With PBEsol ΔSCF on r2SCAN+rVV10 geometries, we obtain for a Cl atom (bonded to W; accepting an H bond from O; one of 2 alike) of intact adsorbed WCl6 on hydroxylated m-HfO2(-111) with terminal and bridging OH coverages of 2.3 and 2.3 nm⁻² (coverage 0.76 per nm²) (remark: its lab check passed, but had no case like this; at best metastable, as a reacted form is lower; a bond of the surface opens; less sure, as electrons probably drifted into a level that the hole pulls down) a Cl 2p3/2 binding energy (referenced to the vacuum level of the adsorbate-free surface, calibrated to one measured line) of 204.13 eV.
Calculations on the intermediate in the aqueous oxidation of the Si-As bond of SiF3-AsH2 (a cluster model of arsenic-doped silicon) by H2O2 (3 further explicit waters, etchant at 1 mol/L, multistep oxidation; at this point: adduct) with B3LYP-D4/C-PCM yield a Si-As bond distance (bond to the leaving group) of 2.393 angstrom, a new-bond length d(Si–O) of 1.801 angstrom and an angle between the newly formed bond and the leaving-group bond of 87 deg.
With r2SCAN+rVV10, we obtain for the reaction Si-H* + TaCl5 → Si-Cl* + TaHCl4 (ligand's swap with surface hydrogen) on Si(100)-2×1 fully terminated by H–Si–Si–H dimers (1.18 nm² cell) (remark: its k-points omit Γ, so the gap may be too wide) an energy of the slab's highest occupied state with respect to vacuum prior to reaction of -5.25 eV, a lowest unoccupied energy level of the starting slab with respect to vacuum of -3.56 eV and an E_HOMO − E_vac of the slab after the reaction step with any gaseous product removed of -5.46 eV.
With PBEsol, we obtain for the band of the Si-O stretch of O bonded to Hf and Si (mixed with the Si-O stretch of OH bonded to Si; one mode per cell) at the reacting site before the step O-H* + O-Hf(C5H5)(NMe2)2* → (O)2Hf(C5H5)(NMe2)* + HNMe2 (earlier: HfCp(NMe2)3 binds at O-H and loses NMe2 as HNMe2) on a-SiO2 surface at a coverage of 4.1 OH/nm² (1.5 nm² cell) (remark: not checked against measurements; one small patch, and a learned potential made the glass) a per-cell infrared absorption intensity for light polarized normal to the surface of 61 km/mol.
With r2SCAN, we obtain for Os replacing Ti in antiferrodistortive SrTiO3 (net spin 1 μB at charge +3 and 2 μB at charge +2) (remark: depends on the cell's size; may include a distortion of the host itself; such values missed their lab check) an E_rel (q = +3, from the q = +2 geometry) of 0.69 eV, a Huang–Rhys factor on the q = +3 potential energy surface, starting from the q = +2 structure of 14, a ħΩ (charge +3, +3/+2 configuration coordinate) of 36 meV, an E_rel (q = +2, from the q = +3 geometry) of 0.72 eV, a Huang–Rhys factor on the q = +2 potential energy surface, starting from the q = +3 structure of 14 and a ħΩ (charge +2, +3/+2 configuration coordinate) of 37 meV.
With DD-PBE0, we obtain for interstitial hydrogen in amorphous indium zinc oxide (In:Zn = 2:1) (168-atom sample no. 4) (remark: a learned potential made the glass; the activation energy is too high, to judge by measurements) a long-range diffusion barrier relative to the most stable site, q = +1 of 1.23 eV.
Calculations on the reaction CHCHCH* → CHCHC* + H* on Al-terminated NiAl(100) with RPBE//rev-vdW-DF2 yield an activation energy from the adsorbed reactant of 2.11 eV.
Calculations on a complex of Li replacing Al and Y replacing Al in AlN (charge -1, spin 1/2, about Cs symmetry, nucleus: N with 4 Al at 1.89 to 1.91 Å, 2.95 Å from the atom with the most spin, mean of 2 alike) with r2SCAN on HSE06 geometries yield an e²Qq/h (¹⁴N) of -0.16 MHz and an atomic spin population (Voronoi partitioning) of 0.031 electrons.
With r2SCAN with half a core hole, we obtain for an O atom (neighbours Ga at 1.82 Å (which has 4 O), In at 2.15 Å (6 O), In at 2.36 Å (6 O)) in non-crystalline In–Ga–Zn oxide with [In]:[Ga]:[Zn] = 3:2:1 (defect-free, quenched sample 7, 1 eV broadening, energy scale calibrated to ZnO's measured peak) (remark: not checked against measurements; a learned potential made the glass) an O K-edge XANES peak height (absolute cross section, peak 1 of 4) of 1.24 Mb, a maximum cross-section σ_max of O K-edge absorption peak 2 of 4 of 0.82 Mb, an O K-edge XANES peak cross-section (peak 3 of 4) of 0.74 Mb and a cross section at the 4th of 4 maxima in the O K-edge XANES of 0.46 Mb.
With PBEsol, we obtain for polar orthorhombic (Pca21) HfO2 with Sr on 3.12% of the cation sites and Mo on 3.12% of the cation sites (stress-free, one quasi-random Hf30SrMoO64 cell, single domain, axis 1 the long one and 3 along the polarization as counted from fluorite) (remark: not checked against measurements) an elastic constant C44 of 85 GPa, an elastic constant C55 of 83 GPa and an elastic constant C66 of 123 GPa.
Calculations on the recoil ejection of As from the surface of GaAs(100)-(2×2), ending in As-S pairs (kick along the outward normal to the As atom, which has 2 As-Ga and 1 As-S bonds to the surface and is outermost, 1.28 nm² cell at 0 K, one trajectory after a recoil of 6.679 eV) with r2SCAN molecular dynamics yield a strongest attractive force pulling the arsenic atom back towards the surface of 3.84 eV/Å, a height gained by the arsenic atom at the force maximum of 1.10 angstrom, an off-normal flight angle at the point of As escape of 58 deg, a kinetic energy of As parallel to the surface at the moment of escape of 0.32 eV, an instantaneous kinetic energy of the substrate atoms as the As breaks clear of 0.81 eV and a largest slab-atom displacement at the moment the ejected As comes clear of 1.27 angstrom.
With DD-PBE0 on HSE06 geometries, we obtain for a complex of B replacing Si and F at an interstitial site in zinc-blende SiGe (space group F-43m, no. 216) (an ordered alloy, charge -1, spin 1/2, about C3v symmetry, nucleus: Si with 4 Ge at 2.36 to 2.40 Å, 2.36 Å from the atom with the most spin, mean of 3 alike) (remark: this charge is never the stable one; probably depends on the cell's size; the isotropic part lacks core polarization) an A_iso(²⁹Si) of -69.0 MHz and a silicon-29 dipolar hyperfine coupling constant (A∥ − A_iso)/2 of -2.16 MHz.
Calculations on a complex of C replacing Al and Zn replacing Al in sapphire (Al2O3) (charge -1, spin 1/2, about C1 symmetry, nucleus: Al with 6 O at 1.76 to 2.22 Å, 3.21 Å from the atom with the most spin) with PBEsol on HSE06 geometries yield a ²⁷Al quadrupolar coupling constant of 9.26 MHz and an atomic spin population (Voronoi partitioning) of 0.009 electrons.
With PBEsol on rescaled r2SCAN geometries, we obtain for the substitutional Al-Ti pair (both on Mo sites) in cubic Mo (space group Im-3m, no. 229) (108-site supercell, 3.10 Å apart, on lattice sites 3.15 Å apart, sharing 4 host neighbours) (remark: the same calculation in r2SCAN missed its lab check on indium's pairs in Cu and Ag) an Eb (positive if bound) of -0.095 eV.
With ωB97M-V/SMD//B3LYP-D4 with 12 explicit outer waters and a learned potential's vibrations, we obtain for the aqueous conversion of [Cu(C2H6O2)(H2O)2]⁺ (T-shaped, singlet, ligand bound by 1 alcohol OH, protonated at alcohol O and coordinated alcohol O) to [Cu(C2H6O2)(H2O)3]⁺ (tetrahedral, singlet, ligand bound by 1 alcohol OH, protonated at alcohol O and coordinated alcohol O) (balanced by liquid water; ligand, in any protonation state: ethylene glycol) (remark: not checked against measurements; unsure by about 10 kJ/mol) a ΔG⦵ at 25 °C of 2.0 kJ/mol.
With LAK on r2SCAN geometries, we obtain for an In atom (bonded to 6 O at 2.06 to 2.31 Å) in amorphous-phase In2O3 (defect-free, quenched sample 5) (remark: such values missed their lab check, which had only other elements; a learned potential made the glass) a ¹¹⁵In nuclear quadrupole coupling constant (C_Q) of 139 MHz.